Calculated properties

Calculations on orthorhombic TlCuPuSe₃ (space group Cmcm) with r2SCAN+rVV10 shifted to the HSE06 gap yield a n(0) of 3.22, an ε∞ of 10.4, a refractive index at 589 nm of 2.52, a static electronic birefringence of 0.605, a Δn(589 nm) of 0.602 and a photon energy at which the direct absorption coefficient reaches 1 μm⁻¹ of 1.29 eV.
Calculations on monoclinic K₂Ti₂S₅ (space group C2/c) with r2SCAN shifted to the HSE06 gap yield a n(0) of 2.49, an ε∞ of 6.18, a refractive index at 589 nm of 2.89, a static electronic birefringence of 0.166, a Δn(589 nm) of 0.349 and a photon energy at which the direct absorption coefficient reaches 1 μm⁻¹ of 2.42 eV.
Calculations on orthorhombic BiCu₅S₄ (space group Pmmn) with r2SCAN shifted to the HSE06 gap yield a n(0) of 4.00, an ε∞ of 16.0, a refractive index at 589 nm of 3.67, a static electronic birefringence of 0.415, a Δn(589 nm) of 0.374 and a photon energy at which the direct absorption coefficient reaches 1 μm⁻¹ of 0.72 eV.
With r2SCAN+rVV10 shifted to the HSE06 gap, we obtain for orthorhombic Tl₂CdBr₃Cl (space group Immm) a n(0) of 2.06, an ε∞ of 4.26, a refractive index at 589 nm of 2.15, a static electronic birefringence of 0.108, a Δn(589 nm) of 0.133 and an Abbe coefficient of 17.
With r2SCAN+U shifted to the HSE06 gap, we obtain for Na2MnF5 (space group P21/c) a n(0) of 1.44, an ε∞ of 2.06, a refractive index at 589 nm of 1.45, a static electronic birefringence of 0.071, a Δn(589 nm) of 0.076 and an Abbe coefficient of 56.
Calculations on triclinic CaCo₃V₄O₁₂ (space group P1) with r2SCAN+U shifted to the HSE06 gap yield a n(0) of 2.58, an ε∞ of 6.67, a refractive index at 589 nm of 2.93, a static electronic birefringence of 0.169, a Δn(589 nm) of 0.274 and a photon energy at which the direct absorption coefficient reaches 1 μm⁻¹ of 2.38 eV.
With r2SCAN+rVV10 shifted to the HSE06 gap, we obtain for CsTl2ZnBr5 (space group I4/mcm) a n(0) of 2.03, an ε∞ of 4.11, a refractive index at 589 nm of 2.10, a static electronic birefringence of 0.030, a Δn(589 nm) of 0.040 and an Abbe coefficient of 19.
Calculations on KTlPuBr6 (space group P-31c) with r2SCAN+rVV10 shifted to the HSE06 gap yield a n(0) of 1.96, an ε∞ of 3.85, a refractive index at 589 nm of 2.05, a static electronic birefringence of 0.061, a Δn(589 nm) of 0.234 and a photon energy at which the direct absorption coefficient reaches 1 μm⁻¹ of 1.70 eV.
Calculations on La4NiO8 (space group Cmmm) with r2SCAN+U shifted to the HSE06 gap yield a n(0) of 2.32, an ε∞ of 5.37, a refractive index at 589 nm of 2.52, a static electronic birefringence of 0.168, a Δn(589 nm) of 0.261 and a photon energy at which the direct absorption coefficient reaches 1 μm⁻¹ of 2.35 eV.
Calculations on TlBi(SeO4)2 (space group R-3) with r2SCAN shifted to the HSE06 gap yield a n(0) of 1.92, an ε∞ of 3.68, a refractive index at 589 nm of 1.96, a static electronic birefringence of 0.017, a Δn(589 nm) of 0.018 and an Abbe coefficient of 28.
With r2SCAN shifted to the HSE06 gap, we obtain for TlCuPSe3 (space group P21/c) a n(0) of 2.79, an ε∞ of 7.77, a refractive index at 589 nm of 3.13, a static electronic birefringence of 0.155, a Δn(589 nm) of 0.190 and a photon energy at which the direct absorption coefficient reaches 1 μm⁻¹ of 2.59 eV.
With r2SCAN+rVV10 shifted to the HSE06 gap, we obtain for monoclinic C₉H₁₄N₂O₇ (space group P2₁) a n(0) of 1.65, an ε∞ of 2.71, a refractive index at 589 nm of 1.67, a static electronic birefringence of 0.242, a Δn(589 nm) of 0.269 and an Abbe coefficient of 37.
Calculations on monoclinic MnZrF₆ (space group C2/m) with r2SCAN+U+rVV10 shifted to the HSE06 gap yield a n(0) of 1.52, an ε∞ of 2.32, a refractive index at 589 nm of 1.54, a static electronic birefringence of 0.078, a Δn(589 nm) of 0.082 and an Abbe coefficient of 67.
With r2SCAN+U shifted to the HSE06 gap, we obtain for monoclinic Bi₃Mn₂O₇ (space group Cm) a n(0) of 2.49, an ε∞ of 6.22, a refractive index at 589 nm of 2.97, a static electronic birefringence of 0.214, a Δn(589 nm) of 1.257 and a photon energy at which the direct absorption coefficient reaches 1 μm⁻¹ of 1.76 eV.
Calculations on rhombohedral Sn₃TeS₈ (space group R3̄m) with r2SCAN+rVV10 shifted to the HSE06 gap yield a n(0) of 3.00, an ε∞ of 9.01, a refractive index at 589 nm of 3.34, a static electronic birefringence of 0.338, a Δn(589 nm) of 0.356 and a photon energy at which the direct absorption coefficient reaches 1 μm⁻¹ of 1.89 eV.
With r2SCAN+U shifted to the HSE06 gap, we obtain for monoclinic CaMnF₅ (space group C2/c) a n(0) of 1.47, an ε∞ of 2.17, a refractive index at 589 nm of 1.49, a static electronic birefringence of 0.082, a Δn(589 nm) of 0.086 and an Abbe coefficient of 53.